DFT results

Formula, Symmetry, Theory, Remark, Result
rhombohedral AlGaN7Sc5, R3m, HSE06, -, theoretical smallest direct gap 2.154 eV
Cr2AlC MAX phase, P63/mmc, optB86b-vdW, doubtful: it includes the strain energy of another functional's geometry, ΔHf -0.2 eV atom⁻¹
dry ice (CO2), -, DD-RSH-CAM, -, theoretical band-gap energy 12.7 eV
hexagonal AgAlU, P63/mmc, SevenNet-l3i5 (machine-learned potential), -, lowest Γ-point phonon frequency excluding acoustic modes (imaginary reported as negative) 94.30 1/cm